First-principles data

## monoclinic SrGe2I3Br3 (Cm)
LDA results
direction-averaged hole mass mh (harmonic mean): 1.015 m_e

## tetragonal MoAlSb (I4mm), (100) surface plane, 8.6 Å thick layer
PBEsol results
density of states within about 0.2 eV of the Fermi energy: 0.807 states/eV per atom

## YAl (Cmcm), (001) surface, 11.0 Å film
MACE-MPA-0 (machine-learned potential) results
surface formation energy: 1.15 J/m2

## trigonal ordered ZnS0.25Se0.75 (P3m1), (11-20) surface plane, 9.8 Å thick layer
PET-OMat-S (machine-learned potential) results
surface formation energy: 0.27 J/m2

## tetragonal La2Au2Ga (P4/mbm)
HSE06 results
density of states within about 0.2 eV of the Fermi energy: 0.615 states/eV per atom

## cubic HfAgCuIn (F-43m), (110) surface plane, 13.8 Å thick layer
LDA results
remark: doubtful: it includes the strain energy of another functional's geometry
surface formation energy: 1.65 J/m2

## monoclinic Ge5Si (P21)
PET-OMAD-S (machine-learned potential) results
bulk modulus B0: 58 GPa

## SrPt2In2 (C2/m)
MACE-MPA-0 (machine-learned potential) results
lowest zone-center optical phonon frequency (negative if imaginary): 58.08 cm⁻¹

## monoclinic CoCu4Al5 (C2/m)
PBEsol results
formation enthalpy: -0.28 eV per atom

## cubic ScPdCuSn (F-43m), (110) surface plane, 4.5 Å thick layer
HSEsol results
remark: doubtful: it includes the strain energy of another functional's geometry
surface formation energy: 1.43 J/m2

## tetragonal Ta2VMo3 (P4/mmm)
BEEF-vdW results
remark: doubtful: it includes the strain energy of another functional's geometry
formation enthalpy: -0.14 eV per atom

## cubic ZrAuAl (F-43m)
PBEsol results
electron effective mass m*: 0.30 m_e

## tetragonal Rh5Zn4Si (P4/mmm)
PBEsol results
elastic stiffness coefficient c33: 275.4 GPa
elastic stiffness coefficient c44: 103.2 GPa
ν (Hill average): 0.319
aggregate compressional wave velocity VP: 5.616 km s⁻¹
aggregate shear-wave velocity VS: 2.898 km s⁻¹
elastic Debye temperature θD: 411.1 K

## YMn4Al8 (I4/mmm), Fe substituting for Mn, 12.5% Fe
r2SCAN results
cell length a: 8.816 Å
c: 5.168 Å
volume change per atom: 7.513 %

## trigonal Au4Ga3Sn3 (P3m1), neutral Ga(Au) center (site 2 of 4), supercell of 40 atoms
PBEsol results
density of states within about 0.4 eV of the Fermi energy: 0.342 states/eV per atom

## clinohedrite (CaH2ZnSiO5)
r2SCAN results
cell length a: 5.112 Å
cell length b: 15.86 Å
c: 5.413 Å